Calculated properties

Calculations on a Zn atom (bonded to 4 O; 3.07 Å from the defect) at an O vacancy (charge +2; the missing O was bonded to 2 In and 2 Zn; nearest metals In at 2.2 Å, In at 2.4 Å, Zn at 2.7 Å, Zn at 2.9 Å and Zn at 3.1 Å) in amorphous InGaZnO4 (cooled at 270 K/ps) with HSE06 on r2SCAN geometries (remark: such values missed their lab check; a learned potential made the glass) yield a quadrupole coupling C_Q of ⁶⁷Zn of 28.6 MHz.